SnMoO5 [No. 4]; r2SCAN+rVV10; net magnetic moment: 0.0 μB/atom
LiCr2N3 [No. 44]; DFT (PBEsol); net magnetic moment: 0.0 μB/atom
Ni6Fe2O9 [No. 162]; r2SCAN+U; net magnetic moment: 0.0 μB/atom
Cs2SbBr6 [No. 225]; HSEsol; net magnetic moment: 0.0 μB/atom
B14C [No. 1]; SCAN; net magnetic moment: 0.0 μB/atom
Co8Ni3Pt5 [No. 123]; r2SCAN meta-GGA; net magnetic moment: 1.3 μB/atom
Li7Mn9Rh7O32 [P1]; r2SCAN+U (remark: the magnetic order is undecided); net magnetic moment: 0.4 μB/atom
Fr2CsSb [No. 225]; r2SCAN+rVV10; net magnetic moment: 0.0 μB/atom
Sr8Ti5Tc3O24 [No. 47]; r2SCAN+U; net magnetic moment: 0.0 μB/atom
Mg3Au2Al5 [C2]; r2SCAN meta-GGA; net magnetic moment: 0.0 μB/atom
Mn2FeWO6 [No. 1]; r2SCAN+U (remark: the magnetic order is undecided); net magnetic moment: 0.6 μB/atom
LaY2GaO6 [P1]; r2SCAN meta-GGA; net magnetic moment: 0.0 μB/atom